r2SCAN+rVV10 predicts that the band of the Si-N stretch of NH2 bonded to Si (mixed with the motion of the slab's own bonds; one mode per cell) at the reacting site after the step N-H* + SiMe3(NMe2) → N-SiMe3* + HNMe2 on β-Si3N4(10-10) with 4.5 NH2 and 4.5 NH per nm² (1.3 nm² cell) (remark: such values missed their lab check in r2SCAN+rVV10; the product may have lower forms) has a band position (harmonic approximation) of 834 1/cm. LDA on r2SCAN+rVV10 geometries predicts that a free-standing (101) film of 6 cation layers cut from tetragonal (P42/nmc) Hf0.5Zr0.5O2 (indexed on a 3.6 × 3.6 × 5.2 Å cell, Hf and Zr in alternate planes, bare, doped with 1 Zn for Hf and 1 O vacancy per 45 Å² cell, dopants in the outermost cation layer) (remark: not checked against measurements; the doped film is only metastable) has a doping energy with wurtzite ZnO as Zn reservoir and monoclinic HfO2 as product phase of 0.606 eV per Zn and a change in vacuum-level discontinuity on dopant incorporation (surface near the dopants minus remote surface) of -0.08 eV. PBE0-D3(BJ)/SMD//B3LYP-D4 predicts that the aqueous scission of the vanadium–oxygen bond in VO(OH)2-OVO(OH)2 (a molecular model for V2O5) by HF in the presence of H3O⁺ (pathway with the new ligand coordinating to the metal first, 3 additional explicit waters, preformed etchant complex at 1 mol/L) (remark: this method missed its lab check; no saddle was found, so a constrained structure stands in for it; a structure keeps a stray imaginary mode; includes the metal's uptake of water; the metal may hold too few waters; forms with a further bridge, which can be much lower, were left out) has a relative free energy of TS2 at 25 °C (V-O cleavage, separated reactants taken as zero) of 55.3 kJ mol⁻¹. HISS gives a Ti vacancy defect in anatase (titanium(IV) oxide) (net spin moment: 1 μB for charge -1, 0 μB for charge -2, metastable defect configuration for charge -2) (remark: one charge is never the lowest (negative U); such values missed their lab check) a relaxation energy in charge state -1, from the equilibrium geometry of charge state -2 of 1.72 eV, a Huang–Rhys factor S for relaxation in charge state -1 from the geometry of charge state -2 of 30, an accepting-mode phonon energy ħΩ for charge state -1, along the -1/-2 configuration coordinate of 53 meV, a relaxation energy in charge state -2, from the equilibrium geometry of charge state -1 of 1.66 eV, a Huang–Rhys factor S for relaxation in charge state -2 from the geometry of charge state -1 of 27 and an accepting-mode phonon energy ħΩ for charge state -2, along the -1/-2 configuration coordinate of 58 meV. rev-vdW-DF2 gives the band of the antisymmetric deformation of CH3 bonded to N (mixed with the umbrella of CH3 bonded to N; the higher in wavenumber of 2 such; 15 modes per cell) at the reacting site after the step Ti(NMe2)4 → Ti(NMe2)3* + NMe2* on clean Ru(0001) (computational cell 1.0 nm² in area) (remark: such values missed their lab check in r2SCAN+rVV10; the product may have lower forms) an intensity-weighted mean harmonic frequency of 1431 1/cm. r²SCAN gives Ta segregated at the Σ7 (321)[-111] symmetric tilt grain boundary in fcc Cu (Cu substitutional site, 3.4 Å off the boundary plane, 1 solute/0.96 nm²) (remark: this method missed its lab check) an E_seg relative to a substitutional site in bulk Cu (negative if bound) of -0.34 eV. r²SCAN gives a Ga atom (bonded to 4 O; 3.89 Å from the defect) at interstitial H (charge +1; as a hydroxyl; nearest metals Zn at 2.4 Å, Zn at 2.5 Å, Zn at 2.5 Å, Zn at 2.7 Å and In at 3.2 Å) in amorphous In-Ga-Zn oxide (In:Ga:Zn = 1:1:4) (remark: such values missed their lab check; a learned potential made the glass) a ⁷¹Ga quadrupole coupling C_Q (eQV_zz/h) of 2.7 MHz and an electric field gradient asymmetry parameter of 0.52. HSE predicts that F on O's site next to Sc on Hf's site in monoclinic HfO2 (P21/c) (charge +1, spin 1/2, on the O site with 3 Hf at a mean 2.08 Å, about C1 symmetry, nucleus: O with 3 Hf at 2.04 to 2.19 Å, 2.69 Å from the atom with the most spin) has a smallest-magnitude principal value of the ¹⁷O hyperfine tensor of -0.40 MHz, an intermediate-magnitude principal value of the ¹⁷O hyperfine tensor of -0.88 MHz, a largest-magnitude principal value of the ¹⁷O hyperfine tensor of -34.0 MHz and a core-polarisation term of the isotropic ¹⁷O HFCC of 9.33 MHz. transition-state theory on r2SCAN+rVV10 predicts that the reaction AsH2* + H* → AsH* + H2(g) (elimination from an adsorbed fragment; the group's H leaves with the other site's H) at two bonded surface atoms (Ga-AsH2 and P-H) on otherwise uncovered GaP(110) (simulation box cross-sectional area: 1.25 nm2) (remark: not checked against measurements; a lower path may exist) has a log_10 of the elementary rate constant k in s⁻¹ for passage over the barrier at T = 400 °C of -0.9, a log_10 of the elementary rate constant k in s⁻¹ for passage over the barrier at T = 550 °C of 1.6 and a log_10 of the elementary rate constant k in s⁻¹ for passage over the barrier at T = 700 °C of 3.2. r2SCAN+rVV10 predicts that perovskite CaTiO3 with 4 Pb for Ca in 8 formula units (one quasi-random cell, stress-free, space group P42mc) (remark: not checked against measurements; functionals give different forms of the perovskite cell; one mode may be slightly unstable) has a mean Ca–X distance (X = bonded atom) of 2.509 Å, a shortest Ca–X bond (X = any bonded atom) of 2.350 Å, a Ca-site ECoN of 8.1, a greatest distance of any Ca atom from its ideal site of 0.71 Å, a mean Pb–X distance (X = bonded atom) of 2.583 Å and a shortest Pb–X bond (X = any bonded atom) of 2.398 Å. r²SCAN predicts that an O atom (bonded to 3 In; 3.35 Å from the defect) at interstitial H (charge +1; as a hydroxyl; nearest metals In at 2.6 Å, In at 2.7 Å, In at 2.7 Å, Zn at 2.9 Å and Ga at 2.9 Å) in a-InGaZnO (In:Ga:Zn = 5:1:6) (remark: not checked against measurements; a learned potential made the glass; includes a lasting rearrangement of the glass; without the cell's charged background, about 0.2 eV higher per unit of positive charge; with the core hole its sign may differ) has an O 1s BE shift (initial state only) vs. mean O BE of the defect-free film of -0.29 eV and a ΔE_B(O 1s, initial state) with respect to the same site in the defect-free cell of 0.38 eV. r2SCAN+rVV10 on r2SCAN geometries predicts that an extra Ag atom in fluorosilicate glass (SiOF) with 7% F (E_F = E_CBM − E_g/2) (remark: not checked against measurements; the glass is a bond-switching model) has a thermodynamically stable charge state of 1 e.